[r2SCAN+rVV10] β-Si3N4(0001) with 6.0 F and 6.0 NH per nm², ligand transfer F* + SiCl2(CH3)2 → Cl* + SiFCl(CH3)2, which hands Cl to a top Si atom (originally bonded to 3 N and 1 F), 1.50 nm² cell: bond distance of the new Cl–Si bond in the final state = 2.07 Å